At the PBEsol level, HfNb$_2$Mo$_3$N$_6$ (hafnium niobium molybdenum nitride) (#149) shows a volume of 10 Å³/atom. According to rSCAN, intermetallic Pt$_2$CuZn (#65) has a volume of 14 Å³/atom. At the r2SCAN level, InAl$_3$AsSb$_3$ (#8) (at p = 3 GPa) shows a volume of 28 Å³/atom. According to PBEsol, intermetallic V$_5$Co (#10) has a volume of 12 Å³/atom.